With r²SCAN, we obtain for Mn3P2 in R32 a noncollinear (NCL) energy gain ΔE vs. the lowest collinear (CL) state of 3.4 meV per magnetic atom, an energy lowering due to spin noncollinearity with the structure frozen of 7.6 meV per magnetic atom, a noncoplanar energy gain ΔE vs. the lowest collinear or coplanar spin arrangement of 0.0 meV per magnetic atom, an energy gain of the lowest magnetic state found (collinear or noncollinear) over the trial's own order of 7.5 meV per magnetic atom, an angle between the closest noncollinear magnetic moments of 120 deg and a net magnetization per magnetic atom after relaxation of the spin directions of 0.00 μ_B.
Calculations on rhombohedral LuCu3CrTc3O12 in R-3 with r2SCAN+U yield a noncollinear (NCL) energy gain ΔE vs. the lowest collinear (CL) state of 6.4 meV per magnetic atom, an energy lowering due to spin noncollinearity with the structure frozen of 6.4 meV per magnetic atom, a noncoplanar energy gain ΔE vs. the lowest collinear or coplanar spin arrangement of 0.0 meV per magnetic atom, an energy gain of the lowest magnetic state found (collinear or noncollinear) over the trial's own order of 6.4 meV per magnetic atom, an angle between the closest noncollinear magnetic moments of 136 deg and a net magnetization per magnetic atom after relaxation of the spin directions of 0.50 μ_B.
With r2SCAN+U, we obtain for Zn2FeScO5 in P-3m1 a noncollinear (NCL) energy gain ΔE vs. the lowest collinear (CL) state of 17.1 meV per magnetic atom, an energy lowering due to spin noncollinearity with the structure frozen of 20.6 meV per magnetic atom, a noncoplanar energy gain ΔE vs. the lowest collinear or coplanar spin arrangement of 0.0 meV per magnetic atom, an energy gain of the lowest magnetic state found (collinear or noncollinear) over the trial's own order of 17.1 meV per magnetic atom, an angle between the closest noncollinear magnetic moments of 120 deg and a net magnetization per magnetic atom after relaxation of the spin directions of 0.00 μ_B.
Calculations on trigonal Cu15Fe3Sc15GaAlTiO38N in P3 with r2SCAN+U yield a noncollinear (NCL) energy gain ΔE vs. the lowest collinear (CL) state of 23.9 meV per magnetic atom, an energy lowering due to spin noncollinearity with the structure frozen of 29.4 meV per magnetic atom, a noncoplanar energy gain ΔE vs. the lowest collinear or coplanar spin arrangement of 0.0 meV per magnetic atom, an energy gain of the lowest magnetic state found (collinear or noncollinear) over the trial's own order of 23.9 meV per magnetic atom, an angle between the closest noncollinear magnetic moments of 120 deg and a net magnetization per magnetic atom after relaxation of the spin directions of 0.00 μ_B.
With r²SCAN, we obtain for tetragonal Mn2CuGa in I4/mmm a noncollinear (NCL) energy gain ΔE vs. the lowest collinear (CL) state of 65.3 meV per magnetic atom, an energy lowering due to spin noncollinearity with the structure frozen of 59.9 meV per magnetic atom, a noncoplanar energy gain ΔE vs. the lowest collinear or coplanar spin arrangement of 0.0 meV per magnetic atom, an energy gain of the lowest magnetic state found (collinear or noncollinear) over the trial's own order of 65.3 meV per magnetic atom, an angle between the closest noncollinear magnetic moments of 102 deg and a net magnetization per magnetic atom after relaxation of the spin directions of 2.33 μ_B.
With r²SCAN, we obtain for rhombohedral Cr3SiTe3 in R-3m a noncollinear (NCL) energy gain ΔE vs. the lowest collinear (CL) state of 17.3 meV per magnetic atom, an energy lowering due to spin noncollinearity with the structure frozen of 20.5 meV per magnetic atom, a noncoplanar energy gain ΔE vs. the lowest collinear or coplanar spin arrangement of 0.0 meV per magnetic atom, an energy gain of the lowest magnetic state found (collinear or noncollinear) over the trial's own order of 17.3 meV per magnetic atom, an angle between the closest noncollinear magnetic moments of 120 deg and a net magnetization per magnetic atom after relaxation of the spin directions of 0.00 μ_B.
With r2SCAN+U, we obtain for cubic Fe3MoO6 in Ia-3 a noncollinear (NCL) energy gain ΔE vs. the lowest collinear (CL) state of 2.9 meV per magnetic atom, an energy lowering due to spin noncollinearity with the structure frozen of 5.3 meV per magnetic atom, a noncoplanar energy gain ΔE vs. the lowest collinear or coplanar spin arrangement of 1.7 meV per magnetic atom, an energy gain of the lowest magnetic state found (collinear or noncollinear) over the trial's own order of 2.9 meV per magnetic atom, an angle between the closest noncollinear magnetic moments of 142 deg and a net magnetization per magnetic atom after relaxation of the spin directions of 0.00 μ_B.
With r2SCAN+rVV10, we obtain for cubic BaHg3Fe2Os2O12 in Pn-3 a noncollinear (NCL) energy gain ΔE vs. the lowest collinear (CL) state of 0.0 meV per magnetic atom, an energy lowering due to spin noncollinearity with the structure frozen of 3.0 meV per magnetic atom, a noncoplanar energy gain ΔE vs. the lowest collinear or coplanar spin arrangement of 0.0 meV per magnetic atom, an energy gain of the lowest magnetic state found (collinear or noncollinear) over the trial's own order of 0.0 meV per magnetic atom, a net magnetization per magnetic atom after relaxation of the spin directions of 0.00 μ_B and a magnetization allowing for noncollinear spins of 0.00 T.
With r²SCAN, we obtain for hexagonal Mn3Ru3Sn2 in P-6m2 a noncollinear (NCL) energy gain ΔE vs. the lowest collinear (CL) state of 9.4 meV per magnetic atom, an energy lowering due to spin noncollinearity with the structure frozen of 12.7 meV per magnetic atom, a noncoplanar energy gain ΔE vs. the lowest collinear or coplanar spin arrangement of 0.0 meV per magnetic atom, an energy gain of the lowest magnetic state found (collinear or noncollinear) over the trial's own order of 9.4 meV per magnetic atom, an angle between the closest noncollinear magnetic moments of 119 deg and a net magnetization per magnetic atom after relaxation of the spin directions of 0.69 μ_B.
Calculations on rhombohedral NiIn2Te4 in R-3m with r2SCAN+rVV10 yield a noncollinear (NCL) energy gain ΔE vs. the lowest collinear (CL) state of 0.0 meV per magnetic atom, an energy lowering due to spin noncollinearity with the structure frozen of 5.5 meV per magnetic atom, a noncoplanar energy gain ΔE vs. the lowest collinear or coplanar spin arrangement of 0.0 meV per magnetic atom, an energy gain of the lowest magnetic state found (collinear or noncollinear) over the trial's own order of 0.0 meV per magnetic atom, a net magnetization per magnetic atom after relaxation of the spin directions of 0.00 μ_B and a magnetization allowing for noncollinear spins of 0.00 T.
Calculations on cubic AlCr3S4 in Pm-3m with DFT-LDA yield a noncollinear (NCL) energy gain ΔE vs. the lowest collinear (CL) state of 15.9 meV per magnetic atom, an energy lowering due to spin noncollinearity with the structure frozen of 15.8 meV per magnetic atom, a noncoplanar energy gain ΔE vs. the lowest collinear or coplanar spin arrangement of 0.0 meV per magnetic atom, an energy gain of the lowest magnetic state found (collinear or noncollinear) over the trial's own order of 15.9 meV per magnetic atom, an angle between the closest noncollinear magnetic moments of 120 deg and a net magnetization per magnetic atom after relaxation of the spin directions of 0.00 μ_B.
With r²SCAN, we obtain for Mn3Ni in P63/mmc a noncollinear (NCL) energy gain ΔE vs. the lowest collinear (CL) state of 19.7 meV per magnetic atom, an energy lowering due to spin noncollinearity with the structure frozen of 31.1 meV per magnetic atom, a noncoplanar energy gain ΔE vs. the lowest collinear or coplanar spin arrangement of 0.0 meV per magnetic atom, an energy gain of the lowest magnetic state found (collinear or noncollinear) over the trial's own order of 19.7 meV per magnetic atom, an angle between the closest noncollinear magnetic moments of 120 deg and a net magnetization per magnetic atom after relaxation of the spin directions of 0.00 μ_B.